Simulation summary

Within r2SCAN+SOC, GeLaPt$_{2}$ (100) in Pnma (thickness t = 7.6 Å) is found to have a density of states within about 0.2 eV of the Fermi level of 0.573 states/eV per atom. An isolated sheet of NbS$_{10}$Sn$_{2}$Ti$_{2}$ in C2/m (thickness 1 layer) was studied in DFT-LDA, where its density of states within about 0.2 eV of the Fermi level equals 0.179 states/eV per atom. Within HSE06 hybrid DFT, MgPd$_{6}$Zn$_{5}$ (010) in Cmmm (thickness t = 18.4 Å) is found to have a density of states within about 0.2 eV of the Fermi level of 0.244 states/eV per atom. Cu$_{2}$F$_{6}$La (110) in C2/m (thickness t = 11.1 Å) was studied in DFT (PBEsol), where its density of states within about 0.2 eV of the Fermi level equals 0.437 states/eV per atom, its spin polarisation near the Fermi level equals -100 % and its largest spin moment on one atom equals 0.444 μB. Within r2SCAN meta-GGA, the (100) surface of SrMgAgSn2 in I-4m2 (11.5 Å film) is found to have a density of states within about 0.2 eV of the Fermi level of 0.295 states/eV per atom. A thin (110)-oriented layer of AlOs (~11 Å thick, outermost Os replaced by Ru) was studied in OFR2, where its density of states within about 0.2 eV of the Fermi level equals 0.888 states/eV per atom. Within MVS, GaMg$_{2}$PtSr (100) in I4mm (thickness t = 8.7 Å) is found to have a density of states within about 0.2 eV of the Fermi level of 0.511 states/eV per atom. MoN$_{2}$V (11$\bar{2}$0) in P$\bar{6}$m2 (thickness t = 7.0 Å) was studied in HSE06 hybrid DFT, where its density of states within about 0.2 eV of the Fermi level equals 0.294 states/eV per atom. Within PBEsol+SOC, Fe$_{2}$SnU$_{2}$ in P4/mbm is found to have a density of states within about 0.2 eV of the Fermi level of 1.309 states/eV per atom. Within HSE06 hybrid DFT, ScZr$_{8}$ (001) in I4/mmm (thickness t = 4.4 Å) (remark: doubtful) is found to have a density of states within about 0.2 eV of the Fermi level of 1.117 states/eV per atom. Within r2SCAN meta-GGA, Nb$_{5}$W$_{3}$ (110) in P4/mmm (thickness t = 9.1 Å) is found to have a density of states within about 0.2 eV of the Fermi level of 0.936 states/eV per atom. The (11-20) surface of Co3Cu in R-3m (6.1 Å film) was studied in AM05, where its density of states within about 0.2 eV of the Fermi level equals 1.107 states/eV per atom, its spin polarisation near the Fermi level equals -69.56 % and its largest spin moment on one atom equals 1.875 μB. Within DFT (PBEsol), BaCuIrNi (11$\bar{2}$0) in R3m (thickness t = 8.4 Å) is found to have a density of states within about 0.2 eV of the Fermi level of 1.111 states/eV per atom. A thin (111)-oriented layer of Cl$_{6}$K$_{2}$Tc (~11 Å thick, outermost K replaced by Rb) was studied in r2SCAN meta-GGA, where its density of states within about 0.2 eV of the Fermi level equals 1.364 states/eV per atom. MnSbTi (100) in P4/nmm (thickness t = 6.1 Å) was studied in BLYP (remark: doubtful), where its density of states within about 0.2 eV of the Fermi level equals 0.780 states/eV per atom, its spin polarisation near the Fermi level equals -2.79 % and its largest spin moment on one atom equals 1.954 μB. NiPTa (010) in Pnma (thickness t = 5.3 Å) was studied in HISS+SOC, where its density of states within about 0.2 eV of the Fermi level equals 0.468 states/eV per atom. Within r2SCAN meta-GGA, B11 AgTi (101) in P4/nmm (thickness t = 10.8 Å) (remark: doubtful) is found to have a density of states within about 0.2 eV of the Fermi level of 0.738 states/eV per atom. Within BEEF-vdW, B$_{2}$CoFe$_{2}$ in P4/mbm is found to have a density of states within about 0.2 eV of the Fermi level of 0.854 states/eV per atom, a spin polarisation near the Fermi level of -28.70 % and a largest spin moment on one atom of 1.753 μB. AuPdSb$_{2}$Sn$_{6}$ (100) in C2 (thickness t = 17.4 Å) was studied in DFT-LDA, where its density of states within about 0.2 eV of the Fermi level equals 0.406 states/eV per atom. Within DFT (PBEsol), AgGaMgPt (110) in F$\bar{4}$3m (thickness t = 4.5 Å) (remark: doubtful) is found to have a density of states within about 0.2 eV of the Fermi level of 0.583 states/eV per atom. Ge$_{3}$Si$_{3}$Ta$_{2}$Ti (001) in C2 (thickness t = 13.3 Å) was studied in r2SCAN+rVV10, where its density of states within about 0.2 eV of the Fermi level equals 0.561 states/eV per atom. Within r2SCAN meta-GGA, mu-phase Ni$_{7}$Ta$_{6}$ (10$\bar{1}$1) (thickness t = 8.2 Å) is found to have a density of states within about 0.2 eV of the Fermi level of 1.006 states/eV per atom. AlTaTi (10$\bar{1}$0) in P6$_{3}$/mmc (thickness t = 11.8 Å) was studied in HSE12, where its density of states within about 0.2 eV of the Fermi level equals 0.409 states/eV per atom. Within PBEsol+SOC, Po (11$\bar{2}$0) in R$\bar{3}$m (thickness t = 11.9 Å) (remark: doubtful) is found to have a density of states within about 0.2 eV of the Fermi level of 0.520 states/eV per atom.